Calculated properties

r²SCAN+rVV10 run on CaCdF2Cl2 (space group P2/m) (remark: doubtful: it includes the strain energy of another functional's geometry) finished: E_mix (ref. CdFCl and CaFCl, both R-3m) = -3.782 meV per atom